compound, space group, case, experiment, theory, remark, result
rhombohedral Se4SnTeZn4, No. 160, -, -, PET-OMat-S (machine-learned potential), without LO-TO splitting, maximum zone-center phonon frequency (no LO-TO splitting) 243 cm⁻¹
trigonal AlN2Sc, No. 156, -, -, MACE-MPA-0 (machine-learned potential), -, cell volume per atom 12.4 A^3/atom
NbMoSe3Te, P3m1, -1% biaxial strain in the (0001) plane, -, optB88-vdW, -, cell volume per atom 23.0 A^3/atom
rhombohedral N7NbTi6, No. 166, under uniaxial strain of -0.75% in the [0001] direction, -, PET-MAD-S 1.6 (machine-learned potential), -, cell volume per atom 9.7 A^3/atom
tetragonal HfO4Zr, No. 115, -, -, WC, -, CBM effective mass 0.85 m_e
trigonal Ge2Mg3N6Si, No. 159, -, -, DFT-LDA, -, calculated bandgap 0.60 eV
forsterite (Mg2O4Si), -, -, "formation enthalpy -2174.4 kJ/mol (forsterite, 298 K, assessed for consistency with phase equilibria)", DFT (r2SCAN), -, formation energy per atom -3.13 eV atom⁻¹
cubic La4Rh3, No. 220, ε_biax = +1% in the (110) plane, -, DFT (r2SCAN), -, density ρ 7.845 g cm⁻³; average nearest-neighbour interatomic distance 2.834 angstrom; minimum distance from La to its nearest neighbors 2.829 angstrom; d_max from La to its first coordination shell 2.865 angstrom; εzz (z normal to the (110) plane) -1.137 %
tetragonal CsF6Rb2Sc, No. 87, ε_biax = -1.2% in the (110) plane, -, LAK, -, CBM effective mass 0.51 m_e
cubic Fe3Ge, No. 225, -, -, PET-OMat-S (machine-learned potential), -, G_Hill 68.17 GPa; modulus of elasticity (Hill average) 179.4 GPa; C11 203.2 GPa; C12 142.3 GPa; C44 115.9 GPa; Poisson's ratio (Hill) 0.316
HgBi2TiO6, P4mm, at 2 GPa, -, DFT (r2SCAN), -, calculated Eg^dir 2.430 eV
orthorhombic CaHf2O6Sr, No. 25, -, -, SevenNet-0 (machine-learned potential), without LO-TO splitting, maximum zone-center phonon frequency (no LO-TO splitting) 817 cm⁻¹
w-BN, No. 186, under uniaxial strain of -0.8% in the [11-20] direction, -, DFT (PBE), -, strain energy per atom 1.116 meV atom⁻¹; axial stress under uniaxial loading (tensile positive) -7.391 GPa
rhombohedral Ag4InMg3, No. 166, "under biaxial strain of +1% in the (0001) plane, other dimensions fixed", -, DFT (r2SCAN), -, average nearest-neighbour interatomic distance 2.843 angstrom; minimum distance from In to its nearest neighbors 2.914 angstrom; d_max from In to its first coordination shell 2.923 angstrom
InAlSb2, P-4m2, +2.4% uniaxial strain along [001], -, GW (G₀W₀@LDA), -, calculated Eg^dir 0.934 eV
tetragonal CaO6Ta2, No. 136, "under biaxial strain of +2.4% in the (100) plane, other dimensions fixed", -, DFT (PBE), -, average of the two in-plane principal stresses (tension taken as positive) 8.984 GPa
TaWMo, Fmm2, -, -, LAK, -, density of states within about 0.2 eV of the Fermi energy 0.475 states/eV per atom; average vF 7.125 10⁵ m/s
triclinic GeHfO8Zr2, No. 1, under uniaxial strain of -1.5% in the [100] direction, -, HSE06@PBE, -, calculated Eg^dir 5.905 eV
monoclinic S2SeSn3, No. 12, under uniaxial strain of -2% in the [001] direction, -, rev-vdW-DF2, -, unit-cell edge length a 11.65 angstrom; b 4.183 angstrom; c 12.24 angstrom; density ρ 5.557 g cm⁻³; average nearest-neighbour interatomic distance 2.655 angstrom; minimum distance from Se to its nearest neighbors 2.746 angstrom
orthorhombic O4TiZr, No. 65, ε_biax = +0.5% in the (001) plane, -, DFT (PBEsol), doubtful, CBM effective mass 0.90 m_e
monoclinic Hf2O8TiV, No. 8, -, -, DFT (r2SCAN), -, unit-cell edge length a 12.63 angstrom; b 3.857 angstrom; c 6.736 angstrom; density ρ 6.173 g cm⁻³; average nearest-neighbour interatomic distance 1.889 angstrom; cell angle beta (conventional cell) 106.8 degrees
tetragonal GaSb, No. 119, at 0.5 GPa, -, DFT (r2SCAN), -, density of states within about 0.2 eV of the Fermi energy 0.351 states/eV per atom; average vF 12.91 10⁵ m/s
monoclinic NbO8ScSr4, No. 12, under uniaxial strain of -0.5% in the [010] direction, -, DFT (PBE), -, strain energy per atom 0.279 meV atom⁻¹; axial stress under uniaxial loading (tensile positive) -1.078 GPa
rhombohedral Hf2S6Zr, No. 148, ε_biax = +2% in the (0001) plane, -, HSE06@PBE, -, calculated Eg^dir 2.605 eV